At the PBEsol level, Al2NP in #31 (at a pressure of 12 GPa) (remark: without LO-TO splitting) shows a highest optical phonon frequency at Γ of 687 1/cm.